Computed values

chlorine substituting for oxygen in amorphous indium zinc oxide with In:Zn = 1:5, at an O site with original bond lengths of 1.96, 1.98 and 2.00 Å (Zn–O) and 2.23 Å (In–O) by DD-PBE0 (remark: a learned potential made the glass; not checked against measurements; one site in one model; includes a lasting rearrangement of the glass) → transition level (+1/−1) below Ec -1.28 eV
substitutional fluorine impurity (F_O) in low-density (4.75 g cm⁻³) amorphous InGaZnO4, on the oxygen site formerly bound to gallium at 1.88 Å, indium at 2.10 and 2.22 Å and zinc at 2.47 Å by HSE06 (relaxed in HSE06) (remark: a learned potential made the glass; not checked against measurements; one site in one model; may include the glass's own relaxation) → transition level (+1/−1) below Ec -0.32 eV
an O vacancy in amorphous Ga-Zn oxide (Ga:Zn = 1:2), 156-atom sample no. 1 by HSE06 (relaxed in HSE06) (remark: a learned potential made the glass; not checked against measurements; the RPA puts such levels lower in energy) → energy of the conduction band minimum relative to the (+2/0) transition level, between each charge state's most favourable site 0.13 eV
O at an interstitial site in amorphous In-Ga-Zn oxide (In:Ga:Zn = 1:3:2 at. ratio), at a site where it rests at charge 0 as a peroxide ion, with O bonded to Ga at 1.88 Å, Zn at 2.08 Å, and O bonded to Ga at 1.84 Å by HSE06 (remark: a learned potential made the glass; not checked against measurements, and a related check on crystals missed; a single hole may be bound too weakly; one site in one model) → acceptor level (0/−1) below Ec 1.08 eV, double acceptor level (−1/−2) below Ec 1.54 eV, acceptor level (0/−1) above Ev 1.76 eV, double acceptor level (−1/−2) above Ev 1.29 eV
O at an interstitial site in amorphous In-Ga-Zn oxide (In:Ga:Zn = 4:2:3 at. ratio), site hosting a peroxo group at defect charge 0, one O having Zn and In neighbors at 1.91 and 2.18 Å respectively, its partner three In at 2.22, 2.28 and 2.31 Å by HSE06 (remark: a learned potential made the glass; not checked against measurements, and a related check on crystals missed; the RPA puts such levels lower in energy; one site in one model) → transition level (0/−2) below Ec 1.08 eV
self-trapped holes (a peroxide at charge +2) in amorphous In-Ga-Zn oxide (In:Ga:Zn = 3:1:2), on atoms within a few Å of an O site at the top of the valence band, originally bonded to Zn at 1.86 Å, Zn at 1.92 Å, Zn at 1.96 Å by HSE06 (remark: a learned potential made the glass; not checked against measurements, and a related check on crystals missed; a single hole may be bound too weakly; one site in one model) → double donor level (+2/+1) below Ec 1.07 eV, donor level (+1/0) below Ec 1.45 eV, double donor level (+2/+1) above Ev 1.16 eV, donor level (+1/0) above Ev 0.78 eV
H-for-N substitution in a suspended h-BN monolayer by HSE06 (remark: the conduction band edge is a weakly bound state; such values missed their lab check) → double donor level (+2/+1) below Ec 6.17 eV, donor level (+1/0) below Ec 5.51 eV, acceptor level (0/−1) below Ec 0.17 eV
O_i in a-In-Zn-O (In:Zn = 1:3), site-averaged by HISS (remark: a learned potential made the glass; not checked against measurements, and a related check on crystals missed) → transition level (0/−2) below Ec 0.97 eV, transition level (0/−2) above Ev 1.97 eV
O_i in a-Ga-Zn-O (Ga:Zn = 1:1), at a site where it rests at charge 0 as a peroxide ion, with O bonded to Ga at 1.94 Å, Zn at 2.05 Å, Zn at 2.06 Å, and O bonded to Zn at 1.95 Å, Zn at 2.33 Å, Zn at 2.41 Å by HSE06 (relaxed in HSE06) (remark: a learned potential made the glass; not checked against measurements, and a related check on crystals missed; the RPA puts such levels lower in energy; one site in one model) → transition level (0/−2) below Ec 1.32 eV
substitutional F at the O site in a-InGaZnO with In:Ga:Zn = 1:1:4, at the oxygen site bound to gallium at 1.84 and 1.88 Å and to zinc at 2.02 and 2.25 Å prior to defect formation by HSE06 (relaxed in HSE06) (remark: a learned potential made the glass; not checked against measurements; one site in one model; includes a lasting rearrangement of the glass) → transition level (+1/−1) below Ec -0.85 eV
V_O in a-In-Ga-Zn-O (In:Ga:Zn = 3:1:1), realization no. 1 of the 168-atom cell by DD-PBE0 (remark: a learned potential made the glass; not checked against measurements) → energy of the conduction band minimum relative to the (+2/0) transition level, between each charge state's most favourable site -0.11 eV
chlorine substituting for oxygen in amorphous indium gallium oxide with In:Ga = 2:1, O site with Ga–O bonds of 1.85 and 2.23 Å and In–O bonds of 2.17 and 2.18 Å before substitution by HSE06 (relaxed in HSE06) (remark: a learned potential made the glass; not checked against measurements; one site in one model) → transition level (+1/−1) below Ec -0.82 eV